Calculated properties

hydroxylated monoclinic HfO2(-111), with 2.3 terminal OH and 2.3 bridging OH per nm², reaction O-H* + BCl3 → O-BCl2* + HCl (first ligand exchange), A_cell = 1.31 nm²; transition-state theory on RPBE//r2SCAN+rVV10 (remark: r2SCAN+rVV10 missed its lab check on barriers; a higher saddle may lie on the way; other bonds change too; the saddle may be that of another motion; this method's largest rise lies between other states); log10 of the rate constant of crossing the barrier in s⁻¹ (from the adsorbed state, 100 °C) 10.2; log10 of the rate constant of crossing the barrier in s⁻¹ (from the adsorbed state, 200 °C) 11.1; log10 of the rate constant of crossing the barrier in s⁻¹ (from the adsorbed state, 300 °C) 11.7; log10 of the rate constant of crossing the barrier in s⁻¹ (from the adsorbed state, 400 °C) 12.1